Within r²SCAN+rVV10, monoclinic zinc tungstate is found to have a formation energy from the elements of -2.18 eV/atom. Experimentally, it has a formation enthalpy of -293 kcal/mol (298 K).
ErHS (P4/nmm) was studied in r2SCAN, where its formation energy from the elements equals -1.70 eV/atom.